Simulation summary

Crystal; Symmetry; Functional; Largest local d moment surviving at long times in the paramagnet [μB]; Largest instantaneous d-shell magnetic moment [μB]
TiAl; #141; PBEsol+DMFT; 0.135; 1.659